DFT results

Compound, Symmetry, Functional, Compression modulus [GPa]
Mg2SnPb3As4, Pm, MACE-MPA-0 (machine-learned potential), 32
Li2CaPbBr6, R3, PET-OMAD-S (machine-learned potential), 22